Simulation summary

Ga-Zn-O in the amorphous phase (Ga:Zn at. ratio 1:2), Zn atom (bonded to 4 O at 1.91 to 2.15 Å), undefected host, quenched structure no. 5 | HSE06 on r²SCAN geometries (remark: such values missed their lab check; a learned potential made the glass; the sign means little, as η is near 1) | ⁶⁷Zn quadrupole coupling constant (C_Q): 24.8 MHz
amorphous Ga-Zn oxide (Ga:Zn = 1:5), Zn atom (neighbours O at 1.94 and 2.13 Å; H at 1.70 Å; nearest metal Zn at 2.43 Å; 1.61 Å from the defect) at an O vacancy with one H 2.4 Å away (charge -1; as H on metal; the missing O was bonded to 4 Zn; the metals nearest to the vacant site are Zn at 1.6 Å, Zn at 1.6 Å, Zn at 1.8 Å, Zn at 2.3 Å and Zn at 3.2 Å) | LAK on r²SCAN geometries (remark: such values missed their lab check; a learned potential made the glass; the structure isn't a minimum in HSE06; it may ionize in a larger cell; metals trap two of the electrons, and in HSE06 such forms are almost never as stable as charge +1) | ⁶⁷Zn quadrupole coupling constant (C_Q): 16.3 MHz | asymmetry parameter of the nuclear quadrupole interaction: 0.63
amorphous In-Zn oxide (In:Zn = 1:5), Zn atom (bonded to 4 O; 3.77 Å from the defect) at interstitial H (charge -1; as H on metal; nearest metals Zn at 1.6 Å, Zn at 1.6 Å, Zn at 2.6 Å, Zn at 2.7 Å and Zn at 2.9 Å) | r²SCAN (remark: such values missed their lab check; a learned potential made the glass; the structure isn't a minimum in HSE06; usually not the lowest form at this charge; includes a lasting rearrangement of the glass) | ⁶⁷Zn quadrupole coupling constant (C_Q): 34.5 MHz | asymmetry parameter of the nuclear quadrupole interaction: 0.38
amorphous In-Ga-Zn oxide (In:Ga:Zn = 2:1:3), Zn atom (bonded to 4 O; 3.10 Å from the defect) at interstitial H (charge +1; as a hydroxyl; nearest metals Ga at 2.5 Å, In at 2.5 Å, Ga at 2.8 Å, Zn at 2.9 Å and In at 2.9 Å) | HSE06 on r²SCAN geometries (remark: such values missed their lab check; a learned potential made the glass) | ⁶⁷Zn quadrupole coupling constant (C_Q): 12.5 MHz
amorphous In-Zn oxide (In:Zn = 1:2), Zn atom (bonded to 4 O; 3.86 Å from the defect) at an O vacancy (charge +2; the missing O was bonded to 1 In and 3 Zn; nearest metals Zn at 1.9 Å, Zn at 2.3 Å, In at 2.3 Å, Zn at 2.6 Å and Zn at 2.9 Å) | r²SCAN (remark: such values missed their lab check; a learned potential made the glass) | ⁶⁷Zn quadrupole coupling constant (C_Q): 21.4 MHz | asymmetry parameter of the nuclear quadrupole interaction: 0.30
amorphous phase of In-Ga-Zn-O with 1:2:1 cation stoichiometry, Zn atom (neighbours O at 1.85, 1.90 and 2.00 Å; nearest metal Zn at 2.82 Å; 2.08 Å from the defect) at an O vacancy (charge +2; the missing O was bonded to 2 Ga and 1 Zn; nearest metals Zn at 2.1 Å, Ga at 2.3 Å, Ga at 2.9 Å, Ga at 3.0 Å and Zn at 3.7 Å) | HSE06 on r²SCAN geometries (remark: such values missed their lab check; a learned potential made the glass; the sign means little, as η is near 1) | ⁶⁷Zn quadrupole coupling constant (C_Q): 44.1 MHz | asymmetry parameter of the nuclear quadrupole interaction: 0.93
In-Zn-O in the amorphous phase (In:Zn at. ratio 1:1), Zn atom (bonded to 4 O; 3.45 Å from the defect) at interstitial H (charge +1; as a hydroxyl; nearest metals In at 2.6 Å, In at 2.7 Å, In at 2.7 Å, In at 2.8 Å and In at 2.9 Å) | LAK on r²SCAN geometries (remark: such values missed their lab check; a learned potential made the glass) | ⁶⁷Zn quadrupole coupling constant (C_Q): 18.1 MHz
amorphous InGaZnO₄ quenched at 270 K/ps, Zn atom (bonded to 5 O; to 3 O without the defect; 2.26 Å from the defect) at an O vacancy with one H 4.6 Å away (charge +1; as H on metal; the missing O was bonded to 1 In and 3 Zn; the metals nearest to the vacant site are Zn at 1.9 Å, Zn at 2.3 Å, In at 2.6 Å, Zn at 2.9 Å and Ga at 3.2 Å) | LAK on r²SCAN geometries (remark: such values missed their lab check; a learned potential made the glass; includes a lasting rearrangement of the glass) | ⁶⁷Zn quadrupole coupling constant (C_Q): 28.8 MHz
amorphous phase of In-Ga-Zn-O with 5:1:6 cation stoichiometry, Zn atom (bonded to 4 O; 2.90 Å from the defect) (the lower in coupling of 2 such) at interstitial H (charge -1; as H on metal; nearest metals Zn at 1.7 Å, Zn at 1.8 Å, Zn at 2.9 Å, Zn at 2.9 Å and In at 3.1 Å) | r²SCAN (remark: such values missed their lab check; a learned potential made the glass; usually not the lowest form at this charge) | ⁶⁷Zn quadrupole coupling constant (C_Q): -12.2 MHz | asymmetry parameter of the nuclear quadrupole interaction: 0.81
amorphous phase of In-Ga-Zn-O with 1:3:6 cation stoichiometry, Zn atom (bonded to 5 O; to 4 O without the defect; 2.51 Å from the defect) at an O vacancy holding two H (charge +2; as one H on metal and a hydroxyl; the missing O was bonded to 2 Ga and 1 Zn; nearest metals Ga at 1.8 Å, Ga at 1.9 Å, Zn at 2.6 Å, Zn at 3.2 Å and Ga at 3.4 Å) | LAK on r²SCAN geometries (remark: such values missed their lab check; a learned potential made the glass) | ⁶⁷Zn quadrupole coupling constant (C_Q): 10.3 MHz
amorphous Ga-Zn oxide (Ga:Zn = 1:1), Zn atom (bonded to 5 O; 3.32 Å from the defect) at interstitial H (charge -1; as a hydroxyl; nearest metals Zn at 2.5 Å, Zn at 2.6 Å, Zn at 3.0 Å, Ga at 3.0 Å and Zn at 3.2 Å) | HSE06 on r²SCAN geometries (remark: such values missed their lab check; a learned potential made the glass; metals trap two of the electrons) | ⁶⁷Zn quadrupole coupling constant (C_Q): 11.9 MHz
amorphous phase of In-Ga-Zn-O with 1:3:2 cation stoichiometry, Zn atom (bonded to 5 O; 3.60 Å from the defect) at an O vacancy with one H 3.9 Å away (charge -1; as H on metal; the missing O was bonded to 2 Ga and 1 Zn; the metals nearest to the vacant site are Zn at 1.2 Å, Ga at 1.8 Å, Ga at 2.2 Å, Zn at 3.1 Å and Zn at 3.6 Å) | r²SCAN (remark: such values missed their lab check; a learned potential made the glass; metals trap two of the electrons, and in HSE06 such forms are almost never as stable as charge +1; includes a lasting rearrangement of the glass; the sign means little, as η is near 1) | ⁶⁷Zn quadrupole coupling constant (C_Q): -13.7 MHz | asymmetry parameter of the nuclear quadrupole interaction: 0.98
In-Zn-O in the amorphous phase (In:Zn at. ratio 1:3), Zn atom (bonded to 4 O; 3.63 Å from the defect) at interstitial H (charge +1; as a hydroxyl; nearest metals Zn at 2.4 Å, Zn at 2.5 Å, In at 2.6 Å, In at 2.9 Å and Zn at 2.9 Å) | LAK on r²SCAN geometries (remark: such values missed their lab check; a learned potential made the glass; includes a lasting rearrangement of the glass) | ⁶⁷Zn quadrupole coupling constant (C_Q): 17.6 MHz
amorphous phase of In-Ga-Zn-O with 1:1:2 cation stoichiometry, Zn atom (bonded to 3 O and 1 H; to 4 O without the defect; 1.92 Å from the defect) at an O vacancy holding one H (charge +1; as H on metal; the missing O was bonded to 2 Ga and 1 Zn; nearest metals Ga at 1.8 Å, Zn at 2.2 Å, Ga at 2.9 Å, Zn at 3.1 Å and Zn at 3.2 Å) | HSE06 on r²SCAN geometries (remark: such values missed their lab check; a learned potential made the glass; includes a lasting rearrangement of the glass; the sign means little, as η is near 1) | ⁶⁷Zn quadrupole coupling constant (C_Q): 27.9 MHz
In-Zn-O in the amorphous phase (In:Zn at. ratio 2:1), Zn atom (bonded to 4 O; 2.44 Å from the defect) at interstitial H (charge -1; as a hydroxyl; nearest metals Zn at 2.3 Å, Zn at 2.4 Å, Zn at 2.7 Å, In at 2.7 Å and In at 3.0 Å) | r²SCAN (remark: such values missed their lab check; a learned potential made the glass; it may ionize in a larger cell; metals trap two of the electrons, and in HSE06 such forms are almost never as stable as charge +1) | ⁶⁷Zn quadrupole coupling constant (C_Q): 35.7 MHz | asymmetry parameter of the nuclear quadrupole interaction: 0.32
amorphous In-Zn oxide (In:Zn = 5:1), Zn atom (bonded to 4 O at 1.93 to 2.05 Å), defect-free, quenched sample 7 | HSE06 on r²SCAN geometries (remark: such values missed their lab check; a learned potential made the glass; the sign means little, as η is near 1) | ⁶⁷Zn quadrupole coupling constant (C_Q): -23.8 MHz
amorphous phase of In-Ga-Zn-O with 1:1:4 cation stoichiometry, Zn atom (bonded to 4 O; 3.11 Å from the defect) at an O vacancy holding one H (charge +1; as H on metal; the missing O was bonded to 2 In and 2 Zn; nearest metals In at 1.9 Å, Zn at 2.0 Å, Zn at 2.2 Å, In at 3.0 Å and Ga at 3.0 Å) | HSE06 on r²SCAN geometries (remark: such values missed their lab check; a learned potential made the glass) | ⁶⁷Zn quadrupole coupling constant (C_Q): 16.5 MHz
Ga-Zn-O in the amorphous phase (Ga:Zn at. ratio 5:1), Zn atom (bonded to 4 O; 2.75 Å from the defect) at interstitial H (charge -1; as a hydroxyl; nearest metals Ga at 2.4 Å, Ga at 2.5 Å, Zn at 2.8 Å, Ga at 2.9 Å and Ga at 3.0 Å) | LAK on r²SCAN geometries (remark: such values missed their lab check; a learned potential made the glass; metals trap two of the electrons; includes a lasting rearrangement of the glass; the sign means little, as η is near 1) | ⁶⁷Zn quadrupole coupling constant (C_Q): -14.4 MHz
amorphous In-Ga-Zn oxide (In:Ga:Zn = 3:2:1), Zn atom (bonded to 5 O; 3.89 Å from the defect) at interstitial H (charge -1; as H on metal; nearest metals In at 1.9 Å, In at 2.2 Å, In at 2.7 Å, In at 2.8 Å and Ga at 2.9 Å) | LAK on r²SCAN geometries (remark: such values missed their lab check; a learned potential made the glass; usually not the lowest form at this charge) | ⁶⁷Zn quadrupole coupling constant (C_Q): -22.9 MHz
amorphous In-Ga-Zn oxide (In:Ga:Zn = 2:3:1), Zn atom (bonded to 5 O; 3.92 Å from the defect) at an O vacancy with one H 6.0 Å away (charge -1; as H on metal; the missing O was bonded to 1 In and 2 Ga; the metals nearest to the vacant site are In at 2.0 Å, Zn at 2.3 Å, Ga at 2.5 Å, Ga at 3.0 Å and In at 3.1 Å) | HSE06 on r²SCAN geometries (remark: such values missed their lab check; a learned potential made the glass; it may ionize in a larger cell; metals trap two of the electrons, and in HSE06 such forms are almost never as stable as charge +1; the sign means little, as η is near 1) | ⁶⁷Zn quadrupole coupling constant (C_Q): -25.3 MHz